crystal	system	method	remark	base-10 logarithm of the per-site net rate in s⁻¹ at 150 °C, assuming no competing reactions	base-10 logarithm of the per-site net rate in s⁻¹ at 250 °C, assuming no competing reactions	base-10 logarithm of the per-site net rate in s⁻¹ at 350 °C, assuming no competing reactions
non-crystalline SiO2 with 4.1 surface OH groups per square nanometer	reaction [C5H9O2]* + HfCp(NMe2)3 → NMe2* + [C5H9O2]Hf(C5H5)(NMe2)2 (HfCp(NMe2)3 = (cyclopentadienyl)tris(dimethylamido)hafnium) at a full inhibitor layer of pivalic acid (bound by tBuCOOH + OH* → C5H9O2* + H2O; 2.8 per nm²), cell footprint 1.45 nm², gas pressure set to 10 Pa	transition-state theory on rev-vdW-DF2//r2SCAN+rVV10	not checked against measurements; a spectator ligand has slipped on or left its metal; one patch of a glass that a learned potential made; the slab has a lower form; with estimated vibrations	-27.0	-23.0	-20.3